Calculated properties

[optB88-vdW//rev-vdW-DF2] reaction Ti(HN(CH3)2)(N(CH3)2)N* → Ti(N(CH3)2)N* + HN(CH3)2* on N/Ti-terminated TiN(100) (remark: the same calculation in rev-vdW-DF2 missed its lab check): activation barrier relative to the adsorbed reactant = 1.06 eV
[RPBE//rev-vdW-DF2] the reaction Ru(CH3)Cp(CO)* → Ru(CH3)(CO)* + (Cp)* on Ru(0001) (remark: DFT didn't follow the whole path): activation barrier relative to the adsorbed reactant = 0.73 eV
[RPBE//rev-vdW-DF2] the reaction MoOBr3* → MoOBr2* + Br* on Mo(111): activation barrier relative to the adsorbed reactant = 0.01 eV
[optB88-vdW//rev-vdW-DF2] the reaction cyclo[CCCH2CH2CHCCH2CH]* → CCH2CH2CHCCH2CHC* on Ir(211) (remark: the same calculation in rev-vdW-DF2 missed its lab check): activation barrier relative to the adsorbed reactant = 0.93 eV
[RPBE//rev-vdW-DF2] dissociation step CH₂CC(a) → CH₂(a) + C2(a) on the Si-terminated (101̄1) slab of hexagonal MoSi₂ (remark: the surface itself rearranges; the barrier may be too low, as DFT didn't follow the whole path): activation barrier relative to the adsorbed reactant = 1.15 eV
[r2SCAN+rVV10//rev-vdW-DF2] the reaction CH3CO* → CH2CO* + H* on Si-terminated CoSi2(111) (remark: the same calculation in rev-vdW-DF2 missed its lab check): activation barrier relative to the adsorbed reactant = 1.38 eV
[RPBE//rev-vdW-DF2] surface reaction Ta(NH₃)I₄(ads) → Ta(NH₂)(HI)I₃(ads) on N-terminated ε-TaN(101̄1) (remark: only an estimate, as no saddle converged): activation barrier relative to the adsorbed reactant = 1.96 eV
[optB88-vdW//rev-vdW-DF2] the reaction CoO(CH2CHCH2)* → CoO* + CH2CHCH2* on Co(0001) (remark: the same calculation in rev-vdW-DF2 missed its lab check): activation barrier relative to the adsorbed reactant = 0.79 eV
[RPBE//rev-vdW-DF2] the reaction ring-C6* → chain-C6* on Al/Co-terminated CoAl(110), chain-C6: a chain of bare carbon atoms, ring-C6: a ring of bare carbon atoms: activation barrier relative to the adsorbed reactant = 0.71 eV
[rev-vdW-DF2] loss of one H atom from adsorbed SiH₂F to the surface, forming SiHF* and H*, on Si-terminated Mo₃Si(110) (remark: this method missed its lab check): activation barrier relative to the adsorbed reactant = 0.12 eV
[RPBE//rev-vdW-DF2] CHOH* ⟶ HCO* + H* at the Al-terminated (110) facet of γ-phase TiAl: activation barrier relative to the adsorbed reactant = 0.50 eV
[r2SCAN+rVV10//rev-vdW-DF2] splitting of adsorbed CO into adsorbed carbon and oxygen atoms on the (211) surface of rhodium already carrying 7.5 oxygen atoms per square nanometer, 1.07 nm² cell (remark: the same calculation in rev-vdW-DF2 missed its lab check on clean surfaces' barriers; the layer rearranges into a higher form than its reference, and a lower one may exist; the barrier may be too low, as DFT didn't follow the whole path; the slab's lower magnetic state isn't used): activation barrier relative to the adsorbed reactant = 2.80 eV, reverse activation barrier from the separately adsorbed products = 1.42 eV, E_TS relative to the gas-phase reactant = 0.93 eV, E_TS(covered) − E_TS(clean), both relative to the gas phase = 1.63 eV